PBEsol run on Rb₃TeO₃F₃ (R3) finished: ΔEf = -1.99 eV atom⁻¹
r2SCAN+rVV10 run on B₃N₂As (R32) finished: ΔEf = -0.60 eV atom⁻¹
HSE06 run on InGa₃AsBi₃ (Amm2) finished: ΔEf = -0.11 eV atom⁻¹
r2SCAN+rVV10+SOC run on MgY₂Te₄ (magnesium yttrium telluride) (R-3m) finished: ΔEf = -1.43 eV atom⁻¹
LDA run on Al₇P₃As₃Sb (R3m) (remark: doubtful: it includes the strain energy of another functional's geometry) finished: ΔEf = -0.48 eV atom⁻¹
r2SCAN run on TlIn4IBr4 (Imm2) finished: ΔEf = -0.81 eV atom⁻¹
r2SCAN+SOC run on Y₂ZnC (yttrium zinc carbide) (P6₃/mmc) (remark: doubtful: it includes the strain energy of another functional's geometry) finished: ΔEf = -0.33 eV atom⁻¹
PBEsol run on Mg₃Cd₄S₅Se₂ (R3m) finished: ΔEf = -0.92 eV atom⁻¹
vdW-DF-cx run on Ir₂AsPO₈ (Imm2) (remark: doubtful: the cell isn't fully relaxed) finished: ΔEf = -1.19 eV atom⁻¹
HSE06 run on NaCeS₂ (sodium cerium sulfide) (R-3m) finished: ΔEf = -2.21 eV atom⁻¹
PBEsol run on NaMgBN₂ (I-4m2) finished: ΔEf = -0.68 eV atom⁻¹
PBEsol run on Mo-Rh-Al compound MoRh₆Al (P4/mmm) finished: ΔEf = -0.41 eV atom⁻¹
r2SCAN run on Ba₂ScHfO₆ (barium scandium hafnium oxide) (Fm-3m) finished: ΔEf = -3.42 eV atom⁻¹
BEEF-vdW run on Hf4AuC2S (P-6m2) finished: ΔEf = -1.04 eV atom⁻¹
r2SCAN run on Ti₆Al₃CN₂ (C2/m) finished: ΔEf = -1.09 eV atom⁻¹
PET-MAD-S 1.6 (machine-learned potential) run on ordered W₂Al₀.₂₅Ga₀.₇₅ (Immm) finished: ΔEf = 0.08 eV atom⁻¹